{"compound": "Fe5Co6Pt", "space_group": "Pmmm, orthorhombic", "system": "shear strain of +3.6% between the [100] and [001] directions", "method": "DFT-LDA", "magnetic moment [μ_B/atom]": 1.89}
{"compound": "Zn4GeSiO8", "space_group": "I-4", "system": "+1% uniaxial strain along [110]", "method": "PBEsol+D3", "CBM effective mass [m_e]": 0.28}
{"compound": "TlScSSe", "space_group": "R3m", "method": "SevenNet-l3i5 (machine-learned potential)", "K_0 [GPa]": 43}
{"compound": "ThV2H2", "space_group": "P6/mmm, hexagonal", "method": "optB86b-vdW", "near-Fermi-level density of states (DOS, window half-width ≈ 0.2 eV) [states/eV per atom]": 0.989}